Relaxed structures from a DFT study of a free-standing 1.01 nm diameter [110] nanowire of CoSi2 (Fm-3m); 24 atoms per repeat

They can include metastable forms, forms that only their symmetry keeps from distorting, and reference structures, such as a clean host or a free molecule. Many lattices were held, and may come from another functional.

A wire (8 Co and 16 Si atoms, spin-polarized), relaxed in r2SCAN:
24
Lattice="3.757 0 0 0 21.2 0 0 -10.6 18.3597" pbc="T F F"
Si 1.878 6.136 5.307
Si 0 3.005 5.383
Co 0 7.291 5.928
Co 1.878 4.015 6.007
Si 1.878 1.97 6.826
Si 0 5.159 6.75
Si 1.878 8.292 6.826
Si 0 7.303 8.23
Si 0 0.954 8.282
Si 1.878 4.068 8.31
Co 1.878 1.877 9.026
Co 0 5.141 9.067
Co 1.878 8.375 9.05
Si 1.878 6.236 9.841
Si 0 9.283 9.841
Si 0 2.962 9.856
Si 1.878 1.926 11.258
Si 1.878 8.331 11.323
Si 0 5.072 11.384
Co 0 2.897 12.139
Co 1.878 6.203 12.121
Co 0 9.375 12.064
Si 0 7.25 12.715
Si 1.878 4.078 12.784
